{"formula": "rutile-type chromium(IV) oxide", "xc": "GGA-PBEsol", "unit-cell parameter a [Å]": 4.387, "length of lattice vector c [Å]": 2.890, "theoretical density [g/cm^3]": 5.015, "mean nearest-neighbour distance [Å]": 1.882, "shortest interatomic contact [Å]": 1.882, "experiment": "a = 4.422, c = 2.918 Å (tetragonal), density 4.8 g/cm³ (powder)"}
{"formula": "Si5GeN8", "sg": "Pm", "case": "neutral Ge interstitial, 28-atom cell, from the pure elements", "xc": "AM05", "remark": "doubtful: it includes the strain energy of another functional's geometry", "formation enthalpy [eV]": 5.16}
{"formula": "NbMo", "sg": "Cmm2", "case": "neutral Nb vacancy (site 1 of 3), 24-atom cell", "xc": "GGA-PBEsol", "D(E) averaged from about 0.4 eV below to about 0.4 eV above EF [states/eV per atom]": 0.770}
{"formula": "Pb3Sn3S3TeSe2", "sg": "Cm, #8", "xc": "SevenNet-0 (machine-learned potential)", "volume [Å³/atom]": 28.5}
{"formula": "Hf2TiCN2", "sg": "P3m1, #156", "xc": "PET-OMat-S (machine-learned potential)", "VRH shear modulus G [GPa]": 155.6, "VRH Young's modulus [GPa]": 385.1, "C11 [GPa]": 445.9, "C12 [GPa]": 140.6, "C13 [GPa]": 149.1, "C33 [GPa]": 430.8}
{"formula": "chalcopyrite CuAlSe2", "sg": "I-42d", "case": "(110) surface, 3.9 Å film", "xc": "GGA-PBE", "remark": "doubtful: it includes the strain energy of another functional's geometry", "specific surface energy [J/m^2]": 0.34}
{"formula": "ordered AlSe0.5S0.5", "sg": "P-6m2, #187", "case": "neutral selenium self-interstitial (Se_i), 32-site supercell, all Δμ = 0 relative to the elemental phases", "xc": "MACE-MPA-0+D3(BJ) (machine-learned potential)", "formation enthalpy [eV]": -0.27}
{"formula": "RuIr (110)", "sg": "P4/mmm, #123", "case": "9.6 Å thin film", "xc": "LDA", "remark": "doubtful: it includes the strain energy of another functional's geometry", "specific surface energy [J/m^2]": 3.93}